V_O defect in the interface region of GeO₂ on Ge(001), 0.6 Å into the amorphous GeO2 from interface 1, total charge 0, reaction: Ge-Ge + HF → Ge-F + H-Ge / r2SCAN + transition-state theory with a kT/h prefactor (remark: one path at one site in one model; the bonds that change differ from those named; may include a change elsewhere in the stack; not checked against measurements) / log10 of the zero-point-energy-corrected forward reaction frequency in Hz (s⁻¹) at 125 °C 1.5 / log10 of the zero-point-energy-corrected forward reaction frequency in Hz (s⁻¹) at 400 °C 6.4
the gas-phase dissociative ionization e⁻ + MgCl(OEt) → MgCl + OEt⁺ (rearranged) + 2 e⁻ / PBE0-D3(BJ)//ωB97X-D3(BJ) (remark: not checked against measurements) / minimum energy thermochemically required for the reaction at 0 K 10.12 eV
clean InN (101̄0), reaction Ga (adatom) + In (top layer) → Ga (top layer) + In (adatom) (an adatom's exchange into the top layer), 1.61 nm² cell / HSE06-D3(BJ)//r2SCAN+rVV10 (remark: not checked against measurements; its electronic state is in doubt) / forward activation energy 1.12 eV / E_a,rev 2.19 eV
OH-covered a-Ta₂O₅ with 4.7 OH nm⁻², reaction O-H* + TiCl4 → O-TiCl3* + HCl (first ligand exchange), 1.27 nm² cell / transition-state theory on HSE06-D3(BJ)//r2SCAN+rVV10 (remark: r2SCAN+rVV10 missed its lab check on barriers; a lower path may exist; one patch of a glass that a learned potential made) / log10 k (s⁻¹) for barrier crossing from the adsorbed state, 100 °C 5.5 / log10 k (s⁻¹) for barrier crossing from the adsorbed state, 200 °C 7.1 / log10 k (s⁻¹) for barrier crossing from the adsorbed state, 300 °C 8.2 / log10 k (s⁻¹) for barrier crossing from the adsorbed state, 400 °C 8.9
Ru(CH₃C(CH)CHC(CH₂)CH₃) on the Ru(0001) surface / rev-vdW-DF2 (remark: this method missed its lab check) / formation energy (reference species: Ru(s), CH₄(g), H₂(g)) 5.89 eV
hole-induced peroxide defect (self-trapped holes, net charge +2) in underdense amorphous InGaZnO₄ (5.24 g/cm³), on atoms within a few Å of an O site at the top of the valence band, originally bonded to Ga at 1.88 Å, Zn at 1.94 Å, In at 2.01 Å / DD-PBE0 (remark: a learned potential made the glass; not checked against measurements, and a related check on crystals missed; one site in one model) / E_CBM - E(2+/0) 2.39 eV / E(2+/0) - E_VBM 1.28 eV
gaseous AuBr3, name: gold tribromide / ωB97M-V//ωB97X-D3(BJ) (remark: spin-contaminated) / contribution of bromine 4p atomic orbitals to the molecular orbital that loses an electron on vertical ionization 94 % / contribution of gold 5d atomic orbitals to the molecular orbital that loses an electron on vertical ionization 6 % / rms radius of the hole orbital for vertical ionization 2.6 Å
the gas-phase reaction TeH(CF3) → Te + CHF3 / PBE0-D3(BJ) (remark: not checked against measurements; the products need a change of spin) / Δ‡H at 298 K (one step) 201.2 kJ/mol / single-step entropy of activation, ΔS‡, at 298 K and 1 bar -1 J/(mol K)
gaseous GaH3(PMe3), name: trihydrido(trimethylphosphine)gallium / ωB97X-D3(BJ) / vibrational zero-point energy 3.685 eV
clean W(110), MoCl5 adsorbed on a full inhibitor layer of trichloro(propyl)silane (bound by Si(nPr)Cl3 → SiC3H7* + 3 Cl*; 1.3 per nm²), less one molecule per cell,, 1.48 nm² cell / transition-state theory on optB88-vdW//r2SCAN+rVV10 (remark: not checked against measurements; the inhibitors move aside, over an unknown barrier; with estimated vibrations) / E_a(molecular desorption, 400 °C) in the Arrhenius rate law 5.99 eV / log10 of the molecular desorption rate constant in s⁻¹ at 250 °C -39.0 / log10 of the molecular desorption rate constant in s⁻¹ at 400 °C -26.2 / log10 of the molecular desorption rate constant in s⁻¹ at 550 °C -18.0
Cu₂O(100) with 5.6 bridging OH/nm² (model of native copper oxide), reaction C4H10O3P* + H2 → BuPO3H2 + H* at a full inhibitor layer of butylphosphonic acid (bound by BuPO3H2 + OH* → PC4H10O3* + H2O; 5.6 per nm²), 1.43 nm² cell, gas at 10 Pa / transition-state theory on r2SCAN+rVV10 (remark: this method missed its lab check on layers' densities and losses) / Arrhenius activation energy for desorption of the gaseous product at 250 °C 1.02 eV / log10 of the pre-exponential factor for product desorption in s⁻¹ at 250 °C 21.1 / base-10 logarithm of the product desorption rate constant in s⁻¹ at 250 °C 11.3
Au (Fm3̄m), in shear on (001) along [100], other stresses relaxed / GGA-PBEsol (remark: not checked against measurements; so low a stress is rough, and there may be a later peak) / engineering shear strain γ at the ideal shear strength 6.1 %
amorphous In-Ga-Zn oxide (In:Ga:Zn = 1:3:2), O atom (bonded to 3 Ga at 1.87 to 1.96 Å), defect-free, quenched sample 7 / r2SCAN with semicore states (remark: such values missed their lab check; a learned potential made the glass) / ¹⁷O quadrupolar coupling constant C_Q 4.80 MHz
amorphous Ga-Zn oxide (Ga:Zn = 1:5), Zn atom (with a share of the trapped electrons; neighbours O at 2.02, 2.03 and 2.10 Å; nearest metal Ga at 2.52 Å; 1.68 Å from the defect) at an O vacancy (charge 0; the missing O was bonded to 1 Ga and 2 Zn; nearest metals Ga at 1.6 Å, Zn at 1.7 Å, Zn at 2.4 Å, Zn at 2.8 Å and Zn at 2.8 Å) / LAK ΔSCF on r2SCAN geometries (remark: not checked against measurements; a learned potential made the glass) / Zn 2p core-level shift (CLS) from the mean Zn binding energy in the pristine film -0.44 eV
reaction Mo(PhEt)* → Mo(cyclo[C(CHCH3)CHCHCHCHCH])* + H* on Mo(110), PhEt: ethylbenzene / rev-vdW-DF2 / length of the breaking C-H bond in the transition state 1.44 Å / absolute value of the transition-state imaginary frequency, frozen slab 654 cm-1 / net Bader charge on the adsorbate in the activated complex -1.31 e / ΔE_ZPE‡ for the forward reaction -0.15 eV
gas-phase reaction AlF3(CO) → AlF3 + CO / a collision-limit estimate on ωB97M(2)//PBE0-D3(BJ) (remark: not checked against measurements) / log10 of the upper limit to the high-pressure-limit rate constant (s⁻¹) at 200 °C 10.3 / log10 of the upper limit to the high-pressure-limit rate constant (s⁻¹) at 300 °C 11.4 / log10 of the upper limit to the high-pressure-limit rate constant (s⁻¹) at 400 °C 12.2